formula	space group	case	theory	remark	result
Y3Pd2Al7	#166	-	HSE06	-	calculated band gap Eg 0.00 eV
Ag2NiAu	#123	at 1.5 GPa	TPSS	-	average volume per atom 15.3 Å3/atom
CaIn2Sb	P4/mmm	at 1.5 GPa	r2SCAN	-	theoretical density 6.226 g/cc; ΔV/V -3.814 %
Ba2SrRuO6	R-3	-	r2SCAN	-	density of states N(E) averaged over approximately EF ± 0.2 eV 0.533 states/eV per atom; spin polarization P close to the Fermi level 100 %; largest local spin magnetic moment μ_spin 1.435 Bohr magnetons
Li2PbF6	P-31m	-	SevenNet-0 (machine-learned potential)	-	c44 28.02 GPa; Poisson's ratio (Voigt–Reuss–Hill average) 0.252; isotropic aggregate VP 3.786 km/s; transverse acoustic velocity vT in polycrystalline form 2.179 km/s; Debye temperature from elastic constants 314.2 K
DyCsSe2	#166	-	MACE-MPA-0 (machine-learned potential)	without LO-TO splitting	ω_max(Γ) 174 1/cm
AgSc4AlSe8	#111	-	r2SCAN	-	Debye temperature from elastic constants 159.4 K
FePtCu2	#119	-	EAM (force field)	-	incompressibility 155 GPa